HSE06 predicts that neutral antisite Sb on the Ag sublattice in Cs3KAg2Sb2 (Pm) (32-atom simulation cell) has a mean outward shift of the defect site's first shell of neighbours of -0.112 Å and a largest shift of a host atom of 0.654 Å.